First-principles data

* the reaction SiCl2I* → SiClI* + Cl* on Si-terminated CoSi2(111): r²SCAN+rVV10//rev-vdW-DF2 (remark: not checked against measurements) reaction energy E$_{rxn}$, non-interacting separate adsorbates -0.14 eV
* Ir(Me-amd)(CO)2 adsorbed on Ir(111), Me-amd: N,N'-dimethylacetamidinate: r²SCAN+rVV10//rev-vdW-DF2 (remark: the same calculation in rev-vdW-DF2 missed its lab check on binding energies) free energy of adsorption with harmonic vibrational contributions at 200 °C and 10 Pa -2.47 eV, free energy of adsorption with harmonic vibrational contributions at 300 °C and 10 Pa -2.17 eV, free energy of adsorption with harmonic vibrational contributions at 400 °C and 10 Pa -1.87 eV